Computed values

Calculations on an In atom (bonded to 5 O and 1 H; to 6 O without the defect; 1.84 Å from the defect) at an O vacancy holding one H (charge -1; as H on metal; the missing O was bonded to 2 In and 1 Ga; nearest metals Ga at 1.6 Å, In at 1.9 Å, In at 2.4 Å, In at 3.1 Å and Ga at 3.1 Å) in amorphous In-Ga oxide (In:Ga = 2:1) with HSE06 on r²SCAN geometries (remark: such values missed their lab check, which had only other elements; a learned potential made the glass; metals trap two of the electrons, and in HSE06 such forms are almost never as stable as charge +1) yield a quadrupole coupling C_Q of ¹¹⁵In of 244 MHz. Calculations on an In atom (bonded to 6 O at 2.12 to 2.28 Å) in amorphous indium zinc oxide with an atomic In:Zn ratio of 5:1 (non-defective cell, melt-quench realization 5) with r2SCAN meta-GGA (remark: such values missed their lab check, which had only other elements; a learned potential made the glass) yield a quadrupole coupling C_Q of ¹¹⁵In of 170 MHz and a field-gradient asymmetry η of 0.63. With r2SCAN meta-GGA, we obtain for an In atom (with a share of the trapped electrons; neighbours O at 2.05, 2.10 and 2.13 Å; nearest metal In at 2.75 Å; 1.56 Å from the defect) at an O vacancy with one H 2.5 Å away (charge -1; as H on metal; the missing O was bonded to 3 In; the metals nearest to the vacant site are In at 1.6 Å, In at 1.9 Å, In at 2.2 Å, Ga at 3.2 Å and In at 3.5 Å) in amorphous In-Ga oxide (In:Ga = 1:1) (remark: such values missed their lab check, which had only other elements; a learned potential made the glass; metals trap two of the electrons, and in HSE06 such forms are almost never as stable as charge +1) a quadrupole coupling C_Q of ¹¹⁵In of -258 MHz and a field-gradient asymmetry η of 0.59. With r2SCAN meta-GGA, we obtain for an In atom (bonded to 6 O at 2.14 to 2.26 Å) in amorphous 2:1:3 indium-gallium-zinc oxide (non-defective cell, melt-quench realization 3) (remark: such values missed their lab check, which had only other elements; a learned potential made the glass) a quadrupole coupling C_Q of ¹¹⁵In of 152 MHz and a field-gradient asymmetry η of 0.37. Calculations on an In atom (bonded to 6 O at 2.11 to 2.55 Å) in amorphous In-Zn oxide (In:Zn = 2:1) (defect-free, quenched sample 3) with r2SCAN meta-GGA (remark: such values missed their lab check, which had only other elements; a learned potential made the glass) yield a quadrupole coupling C_Q of ¹¹⁵In of -212 MHz and a field-gradient asymmetry η of 0.16. With HSE06 on r²SCAN geometries, we obtain for an In atom (bonded to 5 O and 1 H; to 6 O without the defect; 2.26 Å from the defect) at an O vacancy holding one H (charge +1; as H on metal; the missing O was bonded to 2 In, 1 Ga and 1 Zn; nearest metals Ga at 1.9 Å, Zn at 2.1 Å, In at 2.3 Å, In at 2.7 Å and In at 3.2 Å) in amorphous 3:2:1 indium-gallium-zinc oxide (remark: such values missed their lab check, which had only other elements; a learned potential made the glass) a quadrupole coupling C_Q of ¹¹⁵In of 309 MHz. With HSE06 on r²SCAN geometries, we obtain for an In atom (bonded to 6 O at 2.11 to 2.47 Å) in amorphous indium gallium oxide with an atomic In:Ga ratio of 1:2 (non-defective cell, melt-quench realization 5) (remark: such values missed their lab check, which had only other elements; a learned potential made the glass) a quadrupole coupling C_Q of ¹¹⁵In of 295 MHz. Calculations on an In atom (bonded to 6 O at 2.07 to 2.33 Å) in amorphous 3:1:1 indium-gallium-zinc oxide (non-defective cell, melt-quench realization 5) with r2SCAN meta-GGA (remark: such values missed their lab check, which had only other elements; a learned potential made the glass) yield a quadrupole coupling C_Q of ¹¹⁵In of -265 MHz and a field-gradient asymmetry η of 0.48. Calculations on an In atom (bonded to 5 O; to 6 O without the defect; 2.24 Å from the defect) at an O vacancy holding one H (charge +1; as H on metal; the missing O was bonded to 2 In, 1 Ga and 1 Zn; nearest metals Zn at 2.0 Å, In at 2.2 Å, In at 2.3 Å, Ga at 2.5 Å and In at 3.3 Å) in amorphous 1:2:1 indium-gallium-zinc oxide with r2SCAN meta-GGA (remark: such values missed their lab check, which had only other elements; a learned potential made the glass) yield a quadrupole coupling C_Q of ¹¹⁵In of 273 MHz and a field-gradient asymmetry η of 0.53. Calculations on an In atom (bonded to 5 O; 3.09 Å from the defect) at an O vacancy with one H 2.8 Å away (charge -1; as H on metal; the missing O was bonded to 4 In; the metals nearest to the vacant site are In at 1.8 Å, In at 2.1 Å, In at 2.1 Å, In at 2.6 Å and In at 3.7 Å) in amorphous In<sub>2</sub>O<sub>3</sub> with r2SCAN meta-GGA (remark: such values missed their lab check, which had only other elements; a learned potential made the glass; it may ionize in a larger cell; metals trap two of the electrons, and in HSE06 such forms are almost never as stable as charge +1) yield a quadrupole coupling C_Q of ¹¹⁵In of 349 MHz and a field-gradient asymmetry η of 0.42. Calculations on an In atom (bonded to 6 O; 2.61 Å from the defect) at interstitial H (charge +1; as a hydroxyl; nearest metals Ga at 2.3 Å, In at 2.6 Å, In at 2.7 Å, In at 2.9 Å and In at 2.9 Å) in amorphous 2:3:1 indium-gallium-zinc oxide with LAK on r²SCAN geometries (remark: such values missed their lab check, which had only other elements; a learned potential made the glass; the sign means little, as η is near 1) yield a quadrupole coupling C_Q of ¹¹⁵In of 129 MHz. Calculations on an In atom (neighbours O at 2.08, 2.14, 2.19, 2.22, 2.22 and 2.23 Å; nearest metal In at 3.15 Å; 2.58 Å from the defect) at interstitial H (charge +1; as a hydroxyl; nearest metals In at 2.6 Å, In at 2.6 Å, In at 2.6 Å, In at 2.8 Å and In at 3.2 Å) in amorphous indium gallium oxide with an atomic In:Ga ratio of 3:1 with HSE06 on r²SCAN geometries (remark: such values missed their lab check, which had only other elements; a learned potential made the glass; includes a lasting rearrangement of the glass) yield a quadrupole coupling C_Q of ¹¹⁵In of -125 MHz and a field-gradient asymmetry η of 0.85. Calculations on an In atom (bonded to 6 O; 3.96 Å from the defect) at interstitial H (charge +1; as a hydroxyl; nearest metals In at 2.6 Å, In at 2.7 Å, In at 2.7 Å, Zn at 2.9 Å and Ga at 2.9 Å) in amorphous 5:1:6 indium-gallium-zinc oxide with LAK on r²SCAN geometries (remark: such values missed their lab check, which had only other elements; a learned potential made the glass; includes a lasting rearrangement of the glass) yield a quadrupole coupling C_Q of ¹¹⁵In of -117 MHz. With LAK on r²SCAN geometries, we obtain for an In atom (bonded to 5 O; 3.63 Å from the defect) at an O vacancy holding two H (charge 0; as two H on metals; the missing O was bonded to 4 Zn; nearest metals Zn at 1.7 Å, Zn at 2.0 Å, Zn at 2.5 Å, Zn at 3.1 Å and Zn at 3.4 Å) in amorphous In-Zn oxide (In:Zn = 1:3) (remark: such values missed their lab check, which had only other elements; a learned potential made the glass; includes a lasting rearrangement of the glass) a quadrupole coupling C_Q of ¹¹⁵In of -210 MHz. With LAK on r²SCAN geometries, we obtain for an In atom (with a share of the trapped electrons; neighbours O at 2.10, 2.13, 2.30 and 2.34 Å; nearest metal In at 3.08 Å; 1.76 Å from the defect) at an O vacancy (charge 0; the missing O was bonded to 4 In; nearest metals In at 1.8 Å, In at 2.0 Å, In at 2.4 Å, In at 2.7 Å and In at 3.6 Å) in amorphous 4:1:1 indium-gallium-zinc oxide (remark: such values missed their lab check, which had only other elements; a learned potential made the glass; it may ionize in a larger cell; the sign means little, as η is near 1) a quadrupole coupling C_Q of ¹¹⁵In of 160 MHz and a field-gradient asymmetry η of 0.55. Calculations on an In atom (bonded to 6 O at 2.14 to 2.30 Å) in amorphous indium zinc oxide with an atomic In:Zn ratio of 1:2 (non-defective cell, melt-quench realization 3) with HSE06 on r²SCAN geometries (remark: such values missed their lab check, which had only other elements; a learned potential made the glass) yield a quadrupole coupling C_Q of ¹¹⁵In of 227 MHz. Calculations on an In atom (with a share of the trapped electrons; neighbours O at 2.12, 2.13, 2.25, 2.28 and 2.37 Å; nearest metal In at 2.80 Å; 2.38 Å from the defect) at an O vacancy with one H 3.0 Å away (charge -1; as H on metal; the missing O was bonded to 2 In and 1 Zn; the metals nearest to the vacant site are In at 1.4 Å, In at 2.4 Å, Zn at 2.6 Å, Ga at 3.1 Å and In at 3.7 Å) in reduced-density amorphous InGaZnO<sub>4</sub> (ρ = 4.75 g cm⁻³) with LAK on r²SCAN geometries (remark: such values missed their lab check, which had only other elements; a learned potential made the glass; metals trap two of the electrons, and in HSE06 such forms are almost never as stable as charge +1) yield a quadrupole coupling C_Q of ¹¹⁵In of 212 MHz and a field-gradient asymmetry η of 0.59. Calculations on an In atom (bonded to 6 O; 3.97 Å from the defect) at an O vacancy holding one H (charge +1; as H on metal; the missing O was bonded to 2 In and 1 Ga; nearest metals In at 1.8 Å, In at 2.2 Å, Ga at 2.8 Å, In at 3.2 Å and In at 3.6 Å) in amorphous 10:1:1 indium-gallium-zinc oxide with r2SCAN meta-GGA (remark: such values missed their lab check, which had only other elements; a learned potential made the glass) yield a quadrupole coupling C_Q of ¹¹⁵In of -191 MHz and a field-gradient asymmetry η of 0.80. With LAK on r²SCAN geometries, we obtain for an In atom (bonded to 5 O; 2.47 Å from the defect) at an O vacancy (charge +2; the missing O was bonded to 2 In, 1 Ga and 1 Zn; nearest metals Ga at 1.6 Å, Zn at 1.9 Å, In at 2.5 Å, In at 2.7 Å and In at 3.3 Å) in amorphous In-Ga-Zn oxide (In:Ga:Zn = 2:1:2) (remark: such values missed their lab check, which had only other elements; a learned potential made the glass; includes a lasting rearrangement of the glass) a quadrupole coupling C_Q of ¹¹⁵In of 136 MHz. Calculations on an In atom (bonded to 5 O; 3.19 Å from the defect) at interstitial H (charge -1; as a hydroxyl; nearest metals In at 2.2 Å, Zn at 2.3 Å, Zn at 2.3 Å, Zn at 2.5 Å and Zn at 2.8 Å) in amorphous indium zinc oxide with an atomic In:Zn ratio of 1:1 with LAK on r²SCAN geometries (remark: such values missed their lab check, which had only other elements; a learned potential made the glass; it may ionize in a larger cell; metals trap two of the electrons, and in HSE06 such forms are almost never as stable as charge +1) yield a quadrupole coupling C_Q of ¹¹⁵In of -192 MHz. Calculations on an In atom (bonded to 6 O at 2.18 to 2.36 Å) in amorphous 5:1:3 indium-gallium-zinc oxide (non-defective cell, melt-quench realization 6) with HSE06 on r²SCAN geometries (remark: such values missed their lab check, which had only other elements; a learned potential made the glass) yield a quadrupole coupling C_Q of ¹¹⁵In of -183 MHz. With HSE06 on r²SCAN geometries, we obtain for an In atom (bonded to 6 O; 3.48 Å from the defect) at an O vacancy holding two H (charge +2; as one H on metal and a hydroxyl; the missing O was bonded to 3 Ga; nearest metals Ga at 1.9 Å, Ga at 2.2 Å, Ga at 2.3 Å, In at 3.5 Å and Ga at 3.7 Å) in amorphous indium gallium oxide with an atomic In:Ga ratio of 1:5 (remark: such values missed their lab check, which had only other elements; a learned potential made the glass) a quadrupole coupling C_Q of ¹¹⁵In of 179 MHz.